Within PBEsol, PbMg2CdZn2Se6 (space group Cm) is found to have a Debye temperature from elastic constants of 185.6 K and a m_h* (harmonic average over directions) of 1.158 m₀.
Within r²SCAN, marcasite iron(II) disulfide is found to have a Debye temperature from elastic constants of 722.7 K. As measured, FeS2 (pyrite, Pa-3) has a Debye temperature of 645 K (calorimetric).
Within PBEsol, europium zinc gallium silicide (EuZn2GaSi) (space group I4mm) is found to have a Debye temperature from elastic constants of 350.5 K.
ordered HgS0.75Te0.25 (space group Pmn2_1) was studied in Stillinger-Weber (force field), where its Debye temperature from elastic constants equals 182.2 K.
ZrTaV10 (space group C2/m) was studied in PBEsol, where its Debye temperature from elastic constants equals 249.4 K.
Within r²SCAN, SiO2 (silica) (space group C222_1) (at 2 GPa) is found to have a Debye temperature from elastic constants of 439.8 K. As measured, SiO2 (quartz, P3121) at ambient pressure has a Debye temperature of 570 K (298 K, from elastic constants, from room-temperature elastic constants).
rubidium potassium zinc oxide (RbKZnO2) (space group I4mm) was studied in PBEsol, where its Debye temperature from elastic constants equals 234.5 K.
Within PBEsol, the Y-Sc-Ir-Zn compound YScIrZn (space group F-43m) is found to have a Debye temperature from elastic constants of 248.6 K.
Within r²SCAN, Ti2WAl (space group P4/mmm) is found to have a Debye temperature from elastic constants of 414.8 K.
Within PBEsol, the Pt-Ag-Cu compound PtAgCu2 (space group I4/mmm) is found to have a Debye temperature from elastic constants of 283.9 K.
Within PBEsol, Sc3Bi2Se (space group Immm) is found to have a Debye temperature from elastic constants of 263.3 K.
Within PBEsol, scandium zinc aluminum oxide (ScZnAlO4) (space group Imma) is found to have a Debye temperature from elastic constants of 659.9 K.
HfTi2IrAu2Al3 (space group Amm2) was studied in PBEsol, where its Debye temperature from elastic constants equals 322.3 K.
the Nb-Pd compound Nb5Pd (space group Cmmm) was studied in PBEsol, where its Debye temperature from elastic constants equals 351.6 K.
Tl3In2I5 (space group C2/m) was studied in PBEsol, where its Debye temperature from elastic constants equals 106.5 K.
Al4NAs2P (space group I-4) was studied in PBEsol, where its Debye temperature from elastic constants equals 481.6 K.
Mg3Zn5S5Te3 (space group P3m1) was studied in PBEsol, where its Debye temperature from elastic constants equals 259.5 K.
Within PBEsol, Y5Ge2O12 (space group C2/m) is found to have a Debye temperature from elastic constants of 522.4 K.
Within HSE06, WPd2Ag (space group P4/mmm) is found to have a Debye temperature from elastic constants of 313.3 K.
Within PBEsol, cadmium mercury telluride (Cd5HgTe6) (space group P31m) is found to have a Debye temperature from elastic constants of 153.4 K.
Within PBEsol, the Hf-Rh-Ni-Zn compound HfRhNiZn (space group I-4m2) is found to have a Debye temperature from elastic constants of 319.0 K.
Ca4BiS2I (space group I4/mmm) was studied in PBEsol, where its Debye temperature from elastic constants equals 278.1 K.
Within PBEsol, the Zr-Pt-Bi compound Zr6PtBi2 (space group P-62m) is found to have a Debye temperature from elastic constants of 293.5 K.
Within PBEsol, ScBiS3 (space group R3c) is found to have a Debye temperature from elastic constants of 261.8 K.
Within rVV10, palladium nickel telluride (PdNiTe4) (space group P2/m) is found to have a Debye temperature from elastic constants of 201.8 K.
the Hf-Zr-Ta-Cu compound HfZrTaCu (space group I4/mmm) was studied in PET-OMat-S (machine-learned potential), where its Debye temperature from elastic constants equals 275.9 K.
Within PBEsol, indium cadmium gallium fluoride (InCdGaF6) (space group P312) is found to have a Debye temperature from elastic constants of 198.0 K.
Within PBEsol, NaScS2 (space group R3m) is found to have a Debye temperature from elastic constants of 398.8 K.
the In-Sc compound InSc (space group P4/mmm) was studied in PBEsol, where its Debye temperature from elastic constants equals 304.0 K.
Within PET-OMAD-S (machine-learned potential), InAl5As6 (space group C222) is found to have a Debye temperature from elastic constants of 332.4 K.
Within PBEsol, the Pd-Au compound Pd4Au (space group C2/m) (remark: doubtful: it relaxed to a cell whose proportions differ from the given one's by over 8%) is found to have a Debye temperature from elastic constants of 258.0 K.
Within PET-OMat-S (machine-learned potential), Ba4AsCl5 (space group Immm) is found to have a Debye temperature from elastic constants of 182.4 K.